Simulation summary

With r2SCAN+rVV10, we obtain for a free-standing (101) film of 5 cation layers cut from tetragonal (P42/nmc) Hf0.5Zr0.5O2 (indexed on a 3.6 × 3.6 × 5.2 Å cell, Hf and Zr in alternate planes, with 1 × (3 O replaced by 2 N) on each face per 45 Å² cell) (remark: not checked against measurements; it may have no barrier to the lower form; only metastable; the k-mesh can miss a band edge) an electron affinity (from the bulk band edge, face with the higher vacuum level) of 2.63 eV and an electron affinity (from the bulk band edge, face with the lower vacuum level) of 2.28 eV.